First-principles data

With harmonic transition-state theory on optB88-vdW//rev-vdW-DF2, we obtain for the reaction Al(dmap)I* → AlI* + dmap* on Al/Ni-terminated NiAl(110) (dmap: 1-dimethylamino-2-propoxide) (remark: the same calculation in rev-vdW-DF2 missed its lab check on barriers) a log10 of the forward rate coefficient in s⁻¹ at 200 °C of -3.9, a log10 of the forward rate coefficient in s⁻¹ at 300 °C of -0.9, a log10 of the forward rate coefficient in s⁻¹ at 400 °C of 1.2 and a log10 of the reverse reaction rate per site in s⁻¹ at unit coverages and 300 °C of 7.6.

With ωB97M-V//ωB97X-D3(BJ), we obtain for the gas-phase dissociation SnF(dmamp)⁻ (rearranged) → SnF⁻ + dmamp (dmamp: 1-dimethylamino-2-methyl-2-propoxo) (remark: not checked against measurements) a dissociation energy D_0 of 3.44 eV.

With B2GP-PLYP-D3(BJ)//ωB97X-D3(BJ), we obtain for the gas-phase dissociation SnMe3(OiPr) → SnMe3 + OiPr (remark: not checked against measurements) a bond dissociation energy D_0 of 3.64 eV.

With r2SCAN+rVV10, we obtain for a free-standing (112) slab of tetragonal (P42/nmc) Hf0.5Zr0.5O2 with 8 cation layers (hkl for a 3.6 × 3.6 × 5.2 Å cell, Hf/Zr planes alternating, 1 × (O → 2 Cl) per face per 37 Å²) (remark: not checked against measurements; the film left that phase as it relaxed, and what it became depends on the search) an effective coordination number (ECN) in cation layer 1 from the surface, top and bottom averaged of 5.8, an effective coordination number (ECN) in cation layer 2 from the surface, top and bottom averaged of 6.2, an effective coordination number (ECN) in cation layer 3 from the surface, top and bottom averaged of 6.8 and an effective coordination number (ECN) in cation layer 4 from the surface, top and bottom averaged of 6.7.

With DD-PBE0 on r2SCAN geometries, we obtain for an extra indium atom in amorphous SiO2 with an OH content of one group per six Si atoms (q = +3, EF = Eg/2 above the VBM, average of the lowest-energy sites of all cells) (remark: not checked against measurements; the glass is a bond-switching model; the glass settled further in some cells) a solution energy relative to a free In atom of 1.66 eV.

With HSE06 ΔSCF on r2SCAN+rVV10 geometries, we obtain for a C atom (in C4H10Al; bonded to 3 H and C; one of 2 alike) of the adsorbed product of the step O-H* + AlEt3 → O-AlEt2* + C2H6 on hydroxylated (-111) surface of monoclinic HfO2 with 2.3 terminal and 2.3 bridging OH groups per nm² (adsorbed at a surface density of 0.76 × 10¹⁴ per cm²) (remark: not checked against measurements; the product may have lower forms) a C 1s core-level shift (CLS) referenced to the C atom with 3 H and one C as neighbors in an isolated triethylaluminum (TEA) molecule of -0.79 eV.

With r²SCAN, we obtain for Se_As at the (110) APB in cubic indium arsenide in F-43m, #216 (after a lateral shift from the ideal structure, charge state +1) a QTAIM charge of Se in the site adjacent to the fault plane of -0.67 e, a dNN(Se), site closest to fault plane of 2.476 Å, a Bader charge on Se in the bulk-like region far from the fault of -0.88 e and a shortest bond length of Se in the bulk-like region away from the fault of 2.752 Å.

With CCSD(T)//PBE0-D3(BJ), we obtain for the gas-phase reaction BMe3 + H2O → BMe2(OH) + CH4 (remark: not checked against measurements; the barrier from the reactants' complex may be much higher) an apparent enthalpy barrier of the single step at 298 K, relative to infinitely separated reactants of 91.0 kJ/mol.

With r²SCAN, we obtain for Sb on Si's site next to interstitial N in diamond cubic Si in Fd-3m (charge 0, Cs symmetry) a mean bond length d_N–Si from the defect N to its 2 nearest Si atoms (64-atom host supercell, 1×1×1 k-mesh) of 1.720 Å and a net spin magnetic moment of 0 Bohr magnetons.

With r²SCAN, we obtain for asymmetric coincidence boundary in fcc Rh (Σ27, 35.4°, (1 -4 1)∥(-11 -4 5)) with an C interstitial (site at rank 16 of 129 in descending stability according to a machine-learned interatomic potential, solute atoms per area 1.09 nm⁻²) a d_min(C-Rh) of 1.90 Å, a net atomic charge of the C solute from Bader analysis of -0.45 e and a Voronoi atomic volume at the carbon solute of 10.3 Å^3.

Calculations on an isolated pair of neutral Ni and Pt atoms (lowest electronic state found, spin-unrestricted) with scalar-relativistic r2SCAN yield a net number of unpaired spins at a separation of 0.35 Å of 0.00, a net number of unpaired spins at a separation of 0.4 Å of 0.00, a net number of unpaired spins at a separation of 0.45 Å of 0.00, a net number of unpaired spins at a separation of 0.5 Å of 0.00, a net number of unpaired spins at a separation of 0.6 Å of 0.00 and a net number of unpaired spins at a separation of 0.7 Å of 0.00.

Calculations on a Si vacancy near the interface of SiO2 on 4H-SiC(11-20) (5.3 Å inside the 4H-SiC as measured from interface 2, site with 4 bonds to C) with HISS (remark: one site in one model; a metastable level in HSE06; the defect moves or rebonds away from this site; the same calculation in HSE06 missed its lab check) yield a (+1/-1) charge transition level above the VBM of 4H-SiC of 2.11 eV.